Calculated properties

Task: estimate the r²SCAN ΔSCF on r²SCAN+rVV10 geometries result for a surface Pt atom (bonded to 9 Pt, and to Al of the adsorbate; 0.1 Å above the adsorbate-free surface's top heavy atom; one of 2 alike) beside the adsorbed product of the step AlCl3 → AlCl2* + Cl* on Pt(111) (clean surface) (adsorbed at a surface density of 0.94 × 10¹⁴ per cm²) (remark: its lab check passed, but had no case like this; the program warned about the relaxation's electronic state; the product may have lower forms).
Answer: Pt 4f7/2 binding energy (referenced to the Fermi level, calibrated to one measured line) 71.16 eV, Pt 4f7/2 chemical shift referenced to the substrate's own Pt 4f7/2 line 0.10 eV, Pt 4f7/2 initial-state shift vs. the substrate line -0.27 eV and relaxation contribution to the Pt 4f7/2 chemical shift with respect to the substrate peak 0.37 eV